DFT results

| Compound | Symmetry | System | Method | Margin from the conduction edge up to the lowest empty d level by G0W0 from r2SCAN [eV] |
|---|---|---|---|---|
| spinel MnFe₂O₄ | - | start: r²SCAN | spin-polarised G₀W₀@r2SCAN | 0.00 |
| α-Fe2O3 | R-3c | start: r²SCAN | spin-polarised G₀W₀@r2SCAN | 0.00 |
| sodium calcium ruthenium oxide NaCa₃RuO₆ | R3̄c | start: r²SCAN | spin-polarised G₀W₀@r2SCAN | 0.00 |
| SrBiCdFeO₆ | P2₁ | start: r²SCAN | spin-polarised G₀W₀@r2SCAN | 0.36 |
| barium magnesium iron oxide BaMgFe₄O₈ | P3̄1m | start: r²SCAN | spin-polarised G₀W₀@r2SCAN | 0.00 |